Computed values

Calculations on the reaction IrH(CO)4* → Ir(CO)4* + H* on Ir(111) precovered with 5.8 CO per nm² (1.03 nm² cell) with rev-vdW-DF2 (remark: this method missed its lab check on clean surfaces' barriers; the layer rearranges into a higher form than its reference, and a lower one may exist; an adsorbed state may be short-lived; it may split as it lands; only an estimate, as no saddle converged) yield a transition-state energy relative to the adsorbed reactant of 0.18 eV.
Calculations on the reaction Al(CH3)2Cl* → Al(CH3)2* + Cl* on Al-terminated θ-CuAl2(001) precovered with 1.1 iPr-amd per nm² (1.83 nm² cell, iPr-amd: N,N'-diisopropylacetamidinate) with r2SCAN+rVV10//rev-vdW-DF2 (remark: the same calculation in rev-vdW-DF2 missed its lab check on clean surfaces' barriers) yield a transition-state energy relative to the adsorbed reactant of 0.38 eV and a TS energy vs. gas-phase reactant of -1.11 eV.
Calculations on the reaction SiCl4* → SiCl3* + Cl* on Si-terminated Mo3Si(110) precovered with 16.3 O per nm² (1.35 nm² cell) with optB88-vdW//rev-vdW-DF2 (remark: the same calculation in rev-vdW-DF2 missed its lab check on clean surfaces' barriers; the surface itself rearranges; the layer rearranges into a lower form than its reference; the barrier may be too high, as the path starts above the reactants' lowest state; counts from the reactant's rearranged layer; the top may be too high, as its layer is in a higher form than the reactant's; the search may have missed a lower arrangement of the layer; may include a further rebuilding of the surface; the barrier may be too low, as DFT didn't follow the whole path; a lower path may have been missed) yield a transition-state energy relative to the adsorbed reactant of 1.53 eV.
Calculations on the reaction Ru(CH2CHCHCH2)(PhEt)* → Ru(CH2CHCHCH)(PhEt)* + H* on Ru(0001) precovered with 7.5 O per nm² (1.59 nm² cell, PhEt: ethylbenzene) with rev-vdW-DF2 (remark: this method missed its lab check on clean surfaces' barriers; an adsorbate's ring lies on the surface, and has nearly left its metal; an adsorbed state may be short-lived; the barrier may be far too high, as the path may not begin at the reactant's lowest pose) yield a transition-state energy relative to the adsorbed reactant of 0.83 eV.